Calculated properties

Crystal; Case; Method; Remark; s-channel spin population in the atom's projector augmented-wave sphere [electrons]; p-orbital spin population in the atom's PAW sphere [electrons]; d contribution to the atomic spin moment inside the PAW sphere [electrons]
low-density non-crystalline InGaZnO4 (mass density 5.24 g/cm³); "In atom (neighbours O at 2.03, 2.05, 2.08, 2.11 and 2.54 Å; nearest metal Zn at 3.05 Å; 3.33 Å from the defect) at an O vacancy (charge +1; the missing O was bonded to 3 In and 1 Zn; nearest metals In at 1.6 Å, In at 2.0 Å, In at 2.8 Å, Zn at 2.8 Å and Zn at 3.3 Å)"; HSE06 on r2SCAN geometries; "a learned potential made the glass; this form is never the stable one in HSE06"; 0.002; 0.001; 0.001